According to GGA-PBEsol, Hf<sub>2</sub>TiTc (Fm-3m) (remark: the magnetic order is undecided) has a magnetization M of 0.00 μB/atom.

At the r²SCAN level, CaScHf<sub>4</sub>Pt<sub>4</sub>Cu<sub>2</sub>Sn<sub>5</sub>Sb (P3m1) shows a magnetization M of 0.00 μB/atom.